amorphous In-Ga-Zn oxide (In:Ga:Zn = 3:1:2), O atom (of a hydroxyl; neighbours Ga at 1.86 Å (which has 5 O), In at 2.11 Å (6 O); H at 1.015 Å; 1.01 Å from the defect) at interstitial H (charge +1; as a hydroxyl; nearest metals Ga at 2.3 Å, In at 2.7 Å, In at 2.7 Å, In at 2.9 Å and In at 2.9 Å), 1 eV broadening, energy scale calibrated to ZnO's measured peak | r²SCAN with half a core hole (remark: not checked against measurements; a learned potential made the glass; includes a lasting rearrangement of the glass) | oxygen K-edge photoabsorption cross section at peak 1 of 2: 1.50 Mb | maximum cross-section σ_max of O K-edge absorption peak 2 of 2: 0.72 Mb
non-crystalline In-Ga oxide of metal composition In:Ga = 1:5, O atom (neighbours Ga at 1.82 Å (which has 4 O), Ga at 1.96 Å (5 O), In at 2.04 Å (5 O)), quenched, defect-free, sample ID 3, 1 eV broadening applied, energy calibrant: measured ZnO peak | r²SCAN with a full core hole (remark: not checked against measurements; a learned potential made the glass) | oxygen K-edge photoabsorption cross section at peak 1 of 2: 0.95 Mb | maximum cross-section σ_max of O K-edge absorption peak 2 of 2: 0.97 Mb